Calculated properties

When a sheet of PtSeS is calculated with GFN1-xTB (tight binding) (remark: doubtful: the cell and its end members may not have kept one structure), the enthalpy of mixing from the two-dimensional end members PtS2 and PtSe2 of the same structure type is -13.82 meV atom⁻¹.
When a sheet of ordered PtSe0.5S1.5 is calculated with DFT-PBE (remark: doubtful: it includes the strain energy of another functional's geometry), the enthalpy of mixing from the two-dimensional end members PtS2 and PtSe2 of the same structure type is 6.751 meV atom⁻¹.